Computed values

orthorhombic palladium telluride (Pd5Te) (space group Cmmm) by r²SCAN => nearest-neighbour Pd–Pd distance 2.78 angstrom, NN Pd–Te separation 2.78 angstrom
CaPt2InSi (space group P4/nmm) by r²SCAN => NN Pt–Si separation 2.32 angstrom, NN Pt–In separation 2.79 angstrom, NN Ca–Pt separation 3.20 angstrom
monoclinic C8H22I6N2Sn2 (space group C2/c) by r²SCAN+rVV10 => NN N–H separation 1.03 angstrom, NN H–C separation 1.09 angstrom, NN H–I separation 2.62 angstrom, NN Sn–I separation 2.91 angstrom
orthorhombic intermetallic Ag6SnBi (space group Pmm2) by r²SCAN => nearest-neighbour Ag–Ag distance 2.89 angstrom, NN Ag–Sn separation 2.97 angstrom, NN Ag–Bi separation 3.05 angstrom
orthorhombic strontium niobium fluoride (SrNb2F11) (space group Ibam) by r²SCAN => NN Nb–F separation 1.94 angstrom, NN Sr–F separation 2.47 angstrom
Na4SiS4 (space group P-421c) by r²SCAN => NN Si–S separation 2.14 angstrom, NN Na–S separation 2.77 angstrom
K3CaNi2F9 (space group P-3m1) by r²SCAN+U => NN Ni–F separation 1.98 angstrom, NN Ca–F separation 2.20 angstrom, NN K–F separation 2.84 angstrom
K2CaCeF8 (space group I-4m2) by r²SCAN => NN Ce–F separation 2.29 angstrom, NN Ca–F separation 2.42 angstrom, NN K–F separation 2.60 angstrom
orthorhombic rubidium thallium magnesium fluoride (RbTl2MgF5) (space group Immm) by r²SCAN => NN Mg–F separation 1.96 angstrom, NN Tl–F separation 2.74 angstrom, NN Rb–F separation 2.98 angstrom
orthorhombic intermetallic V6W5Ru (space group Immm) by r²SCAN => NN V–Ru separation 2.63 angstrom, NN V–W separation 2.64 angstrom
orthorhombic cesium tin telluride (Cs2SnTe4) (space group Pnma) by r²SCAN+rVV10 => NN Sn–Te separation 2.73 angstrom, NN Cs–Te separation 3.86 angstrom
monoclinic SrMn3O13P3 (space group P2_1/m) by r²SCAN+U => NN P–O separation 1.51 angstrom, NN Mn–O separation 1.89 angstrom, NN Sr–O separation 2.49 angstrom
monoclinic C16H12Cl2O3 (space group Cc) by r²SCAN+rVV10 => NN H–O separation 0.97 angstrom, NN C–H separation 1.08 angstrom, NN C–O separation 1.22 angstrom, nearest-neighbour C–C distance 1.39 angstrom, NN C–Cl separation 1.73 angstrom
rhombohedral intermetallic La2MgAl3 (space group R-3m) by r²SCAN => NN Mg–Al separation 2.90 angstrom, nearest-neighbour La–La distance 3.36 angstrom
Li4Nb3V3Sb2O16 (space group Cm) by r²SCAN+U => NN Nb–O separation 1.87 angstrom, NN V–O separation 1.92 angstrom, NN Li–O separation 1.93 angstrom, NN Sb–O separation 2.03 angstrom
Y4Mg (space group I4/mmm) by r²SCAN => NN Y–Mg separation 3.33 angstrom, nearest-neighbour Y–Y distance 3.54 angstrom
monoclinic ordered CaTe0.75S0.25 (space group P2/c) by r²SCAN+rVV10 => NN Ca–S separation 2.94 angstrom, NN Ca–Te separation 3.06 angstrom
triclinic CH8N10 (space group P-1) by r²SCAN+rVV10 => NN H–N separation 1.01 angstrom, nearest-neighbour N–N distance 1.31 angstrom, NN C–N separation 1.33 angstrom
orthorhombic Nb2TaO7F (space group Cmmm) by r²SCAN => NN Ta–O separation 1.92 angstrom, NN Nb–O separation 1.93 angstrom, NN Nb–F separation 2.12 angstrom
MgAgAu2 (space group Fm-3m) by r²SCAN => NN Ag–Au separation 2.83 angstrom, NN Mg–Au separation 2.83 angstrom
orthorhombic strontium tin sulfide (SrSnS2) (space group Pmc2_1) by r²SCAN+rVV10 => NN Sn–S separation 2.49 angstrom, NN Sr–S separation 3.00 angstrom
Y4PdCu3 (space group Pmm2) by r²SCAN => nearest-neighbour Cu–Cu distance 2.68 angstrom, NN Pd–Cu separation 2.76 angstrom, NN Y–Cu separation 2.86 angstrom, NN Y–Pd separation 2.92 angstrom
Nb4Ru (space group C2/m) by r²SCAN => nearest-neighbour Nb–Nb distance 2.67 angstrom, NN Nb–Ru separation 2.75 angstrom
Hf2Co2Sn (space group P4/mbm) by r²SCAN => nearest-neighbour Co–Co distance 2.41 angstrom, NN Hf–Co separation 2.69 angstrom, NN Co–Sn separation 2.83 angstrom